DFT results

tetragonal FeCo$_2$Ni [P4/mmm], Cu at the Fe position, 25% Cu by PBEsol → a-axis lattice constant 3.462 Å, unit-cell edge length c 3.530 Å, mean dopant-site bond length (CN = 12) 2.468 Å, change in average atomic volume 0.029 %
tetragonal SrNi$_2$Ge$_2$ [I4/mmm] by LDA (remark: doubtful: it includes the strain energy of another functional's geometry) → E$_{form}$ -0.57 eV atom⁻¹
orthorhombic CoCuSi$_2$ [Pmn2$_1$], (100) slab, 6.8 Å film by PBE → work function 4.72 eV
hexagonal Re$_3$N [P$\bar{6}$m2], (11$\bar{2}$0) slab, 8.4 Å film by rev-vdW-DF2 (remark: doubtful: it includes the strain energy of another functional's geometry) → surface energy 4.18 J/m²
LaCu2Si2 [I4/mmm] by PBEsol → E$_{form}$ -0.63 eV atom⁻¹
monoclinic TiNbCu$_2$ [P2/m], (100) slab, 9.6 Å film by PET-OMat-S (machine-learned potential) → surface energy 1.96 J/m²
trigonal ordered In$_{0.125}$Al$_{0.875}$N [P3m1] by PBE → computed widest DOS gap near the Fermi level E$_F$ 1.480 eV, computed energy gap between occupied and unoccupied states 1.480 eV
InAlAsSb [P3m1], (11-20) surface, 10.8 Å film by r²SCAN → surface energy 0.53 J/m²